DFT results

According to LDA, B1 MgO with 2 substitutional Be on the Mg sublattice per 16-formula-unit supercell (one quasi-random cell, (111) film at +1% biaxial strain, space group P1, pseudocubic axes a ≤ b ≤ c, single domain at 0 K and fixed strain) (remark: the same calculation in r2SCAN+rVV10 missed its lab check; r2SCAN+rVV10 misses the rise in permittivity seen in real (Be,Mg)O films) has a mean static relative permittivity of 10.0, a total (electronic + ionic) out-of-plane dielectric constant of 9.80, an a-axis static dielectric constant of 9.75, a static dielectric constant along b of 9.79 and a static permittivity parallel to the c axis of 10.6.
At the ωB97M(2)//PBE0-D3(BJ) level, the gas-phase reaction Zn(tBu)2 → ZnH(tBu) + Me2C=CH2 (remark: not checked against measurements) shows a ΔH‡_298K for a single step of 190.5 kJ/mol.
According to r²SCAN on HSE06 geometries, La on Hf's site in monoclinic HfO2 (P21/c) (charge +1, spin 1, about C1 symmetry, nucleus: O with 1 O at 2.10 Å and 4 Hf at 2.20 to 2.45 Å, 2.1 Å from the atom with the most spin) (remark: a lower, rearranged state exists; in a test radical the isotropic part was over 25% off the all-electron value) has a Fermi contact hyperfine coupling a_iso of ¹⁷O of -46.0 MHz and an axial component of the ¹⁷O hyperfine tensor, (A∥ − A_iso)/2 of -34.1 MHz.
At the r²SCAN+rVV10 level, Zn-substituted wurtzite GaN, 6.25% on cation sites, with 2.08% of N sites vacant to compensate (unstressed, one Ga45Zn3N47 SQS, uniform polarity inversion across the flat-layer hexagonal state) shows a V‡ per cation site of 22.28 Å3, a c/a at the transition state of 1.404 and a theoretical E_gap (at the transition state) of 0.92 eV.
At the ωB97M-V//r²SCAN+rVV10 level, the reaction C6H4N3* + H2O → benzotriazole + OH* at a full inhibitor layer of benzotriazole (bound by benzotriazole + NH2* → C6H4N3* + NH3; 3.4 per nm²) on amorphous Si3N4 surface with 4.3 NH2 nm⁻² and 4.3 NH nm⁻² (1.16 nm² supercell) (remark: r2SCAN+rVV10 missed its lab check on layers' densities and losses; its edge-sharing tetrahedra may be unusually reactive; one patch of a glass that a learned potential made; the slab has a lower form) shows an energy change of reaction from isolated reactants to adsorbed products of -0.78 eV, a reaction energy from the separated reactants to the separated products of -0.24 eV and an energy cost of desorbing the volatile by-product of 0.54 eV.
At the r²SCAN with half a core hole level, an O atom (neighbours Zn at 2.00 Å (which has 4 O), In at 2.04 Å (5 O), Ga at 2.04 Å (5 O), In at 2.33 Å (5 O); 2.92 Å from the defect) at an O vacancy (charge 0; the missing O was bonded to 2 In and 2 Zn; nearest metals Zn at 1.7 Å, In at 1.9 Å, In at 2.1 Å, Zn at 2.6 Å and Zn at 3.2 Å) in melt-quenched amorphous InGaZnO4 (quench rate 270 K/ps) (1 eV smearing, energy calibration from the experimental ZnO peak position) (remark: not checked against measurements; a learned potential made the glass) shows an O K-edge absorption cross section at the 1st of 4 peaks of 0.63 Mb, a peak absorption cross section at the oxygen K edge (2nd peak out of 4) of 0.67 Mb, an O K-edge XANES peak cross-section (peak 3 of 4) of 1.23 Mb and an O K-edge absorption cross section at the 4th of 4 peaks of 0.51 Mb.
According to CCSD(T)//ωB97X-D3(BJ), gaseous InMe(NMe2) (name: (dimethylamido)(methyl)indium) (remark: not checked against measurements) has a vertical ionization potential of 7.19 eV, an adiabatic ionization energy (AIE) of 6.13 eV, a vertical electron affinity EA_v of 1.20 eV, an AEA of 1.66 eV and an anion vertical detachment energy of 1.90 eV.
According to ωB97M-V//r²SCAN+rVV10, the ligand transfer F* + SiHCl(CH3)2 → Cl* + SiHF(CH3)2, which hands Cl to a top Ga atom (originally bonded to 5 F) on GaF3(01-12) at its fivefold site (2.01 nm² cell) (remark: r2SCAN+rVV10 missed its lab check on barriers; the ligand ends on another atom) has an overall activation barrier including product desorption (maximum energy increase from any state to a subsequent one) of 0.76 eV.